First-principles data

| Compound | Symmetry | Method | Remark | Energy of mixing from Cu3PdN and Fe3PdN in the Pm-3m structure [meV/atom] |
|---|---|---|---|---|
| Fe2CuPdN (iron copper palladium nitride) | P4/mmm, #123 | WC | doubtful: it includes the strain energy of another functional's geometry | 25.46 |